Calculated properties

reaction Ru(dmpd)* + O* → Ru* + CH3C(CH2)CHC(CH3)CH2O* on Ru(10-11), dmpd: 2,4-dimethylpentadienyl by harmonic transition-state theory on r²SCAN+rVV10//rev-vdW-DF2 (remark: the same calculation in rev-vdW-DF2 missed its lab check on barriers; the saddle is only one stage's, and another may be higher; a much lower path may exist; DFT didn't follow the whole path) -> log10 of the forward rate constant in s⁻¹ (200 °C, per site at unit coverages) -22.0, log10 of the forward rate constant in s⁻¹ (300 °C, per site at unit coverages) -15.6, log10 of the forward rate constant in s⁻¹ (400 °C, per site at unit coverages) -11.1, log10 of the backward rate constant in s⁻¹ (300 °C, per site at unit coverages) -5.0
reaction Mo(PhEt)2* → Mo(cyclo[C(CHCH3)CHCHCHCHCH])(PhEt)* + H* on Mo(110) precovered with 4.6 O per nm², 1.75 nm² cell, PhEt: ethylbenzene by harmonic transition-state theory on rev-vdW-DF2 (remark: this method missed its lab check on clean surfaces' barriers; may be too fast, as any rise to the separated fragments isn't counted) -> log10 of the forward rate constant in s⁻¹ (200 °C) 11.7, log10 of the forward rate constant in s⁻¹ (300 °C) 11.9, log10 of the forward rate constant in s⁻¹ (400 °C) 12.1